the reaction CCHCHCHC* → CHCHC* + CHC* on Rh(211) precovered with 5.6 O per nm², 1.07 nm² cell
functional: RPBE//rev-vdW-DF2
remark: not checked against measurements; the layer rearranges into a higher form than its reference, and a lower one may exist; the search may have missed a lower arrangement of the layer
reaction energy (each species adsorbed separately): 0.57 eV

reaction Al(N(CH3)2)(Me-amd)* → Al(N(CH3)2)* + Me-amd* on Al/Cu-terminated θ-CuAl2(101), Me-amd: N,N'-dimethylacetamidinate
functional: optB88-vdW//rev-vdW-DF2
remark: this method puts whole depositions too far uphill
reaction energy (each species adsorbed separately): 0.46 eV